Compound, Space group, System, experiment, Theory, Theoretical bandgap [eV]
monoclinic lanthanum sesquisulfide (La2S3), #12, -, La2S3 (phase not stated): band gap 2.7 eV, HISS, 3.4
tetragonal Y4InS3, #139, -, -, HSE06, 0.0
rhombohedral CsAcS2, #166, "(11-20) facet, film 4.4 angstroms in thickness", -, HSE06, 3.4
CaBiS2Br, C2/m, "(010) surface, 4.0 Å film", -, r²SCAN, 3.0
tetragonal NiAuIn4, #123, "(101) facet, film 7.3 angstroms in thickness", -, PBEsol, 0.0
tetragonal FeCo2Pt, #119, "(100) facet, film 3.6 angstroms in thickness", -, HSE06, 0.0
LaTlSeTe, R3m, "(11-20) surface, 6.7 Å film", -, GW (G₀W₀@r2SCAN), 2.6
EuHBr, P4/nmm, "(100) surface, 4.1 Å film", -, HISS, 3.0